compound	symmetry	system	theory	work function Φ [eV]	measured
Ti5Te4	I4/m	(110) surface	GGA-PBEsol	3.76	-
GaMg2Pt2	Immm	(103) face	r²SCAN	4.11	-
Hg5Pb	Pmmn	(012) surface	r2SCAN+rVV10	4.33	-
Co4Fe5	I4/mmm	(110) face	r²SCAN	4.90	-
GaPSr	Cmcm	(010) face	r²SCAN	1.64	-
GeInPd4	Pmc2_1	(130) face	r²SCAN	4.71	-
AlSc3Zn2	Cmmm	(100) face	GGA-PBEsol	3.95	-
Nd3Rh3Si	C2/m	(100) surface	r²SCAN	2.79	-
In3Rh4Sc	I4/mmm	(114) face	r2SCAN+rVV10	4.54	-
Y5Al2O2	Imma	(010) surface	r²SCAN	2.74	-
Zr5Al3	I4/mcm	(210) surface	r²SCAN	3.99	Zr5Al3 (phase not stated): work function 3 eV (1550 K, approximate)
Hf3N4Sc2	P-3m1	(10-12) face	r²SCAN	3.03	-
Ga5Ni	I4/mcm	(001) face, treated as non-magnetic	r²SCAN	4.76	-
D019 WIr3	P63/mmc	(10-13) surface	r²SCAN	4.92	-
Cd2InPd5	I4/mmm	(100) face	r2SCAN+rVV10	4.50	-
cubic triniobium tin	-	(221) face	r²SCAN	3.92	-
MgY2Zn3	P-3m1	(11-20) face	r²SCAN	3.69	-
CaCu5-type Pt5Sr	-	(21-30) face	r2SCAN+rVV10	4.12	-
Y2InGa2	P4/mbm	(310) surface	r²SCAN	3.81	-
Ga2Nb3	P4/mbm	(100) face	r²SCAN	3.96	-
In6KPt	P4/mmm	(111) face	r²SCAN	3.44	-
CoSiZr	Pnma	(101) face	r²SCAN	3.44	-
BaAgIn6	P4/mmm	(111) surface	r²SCAN	3.80	-
GdLa3O	Pm-3m	(111) face	r²SCAN	3.23	-
BaGe2Pt5	Immm	(103) face	r²SCAN	3.98	-
Al3Pt4Sc2	Cmce	(001) face	r²SCAN	4.06	-
N3ScTi2	Immm	(010) face	r²SCAN	2.46	-
CoNiSi4	P4/mmm	(101) face, treated as non-magnetic	r²SCAN	5.00	-
Fe3InSi2	P6/mmm	(20-21) face	r²SCAN	4.41	-
Fe4Al3Si	P4/mmm	(103) surface	r²SCAN	4.52	-
Ni3PdSi4	P2_1/m	(011) face, treated as non-magnetic	r²SCAN	4.71	-
BaNi2Si2	I4/mmm	(105) face, treated as non-magnetic	r²SCAN	2.87	-